At the PBEsol+DMFT at 600 K with a fixed double counting, paramagnetic level, VS (space group Pnma) (double counting: fixed, bands: pbesol, kelvin: 600) shows an Eg (DMFT, paramagnetic) of 0.0 eV, a DMFT mass enhancement 1/Z of 1.50, a Sommerfeld constant per formula unit calculated within DMFT of 7.2 mJ/(mol K²), a DMFT long-time local moment along one axis in the paramagnetic state, maximum over sites of 0.40 μ_B and a maximum DMFT instantaneous local moment √⟨m_z²⟩ of 1.89 μ_B.